| Formula | Symmetry | Case | Functional | Remark | Result |
|---|---|---|---|---|---|
| interstitial Li impurity in hydrogenated silicon carbonitride dielectric (amorphous SiCN:H, [H] = 21 at.%) | - | defect charge +1, energetically preferred site of each cell, arithmetic mean over cells | r2SCAN meta-GGA | this method missed its lab check; the glass is a bond-switching model; the guest binds to a flaw of the glass in some cells | d_NN of Li 1.94 Å |
| cubic InP | F-43m | Li_i at the In core of the Lomer edge dislocation, Burgers vector 1/2⟨110⟩, line along ⟨110⟩, glide plane (001), core structure: 5/7 ring, one defect per 16.7 Å of line | r2SCAN meta-GGA | the crystal between the cell's cores is strongly sheared | distance between Li and its closest neighboring atom at the core, charge +1 2.47 Å; net atomic charge of Li at the dislocation core from Löwdin population analysis, charge state +1 0.76 e; lowest-energy site to core center distance (q = +1) 5.2 Å; excess Voronoi volume, in the undecorated dislocation core, of the lowest-energy site for defect charge +1 -3.7 % |
| an extra Li atom in amorphous SiOₓ with x = 1.75 | - | charge +1, mean over cells' lowest sites | r2SCAN meta-GGA | this method missed its lab check; the glass is a bond-switching model | d_NN of Li 1.96 Å |
| Li interstitial in carbon-doped oxide (SiCOH) with CH3:Si = 2:3 | - | defect charge +1, energetically preferred site of each cell, arithmetic mean over cells | r2SCAN meta-GGA | this method missed its lab check; the glass is a bond-switching model | d_NN of Li 1.96 Å |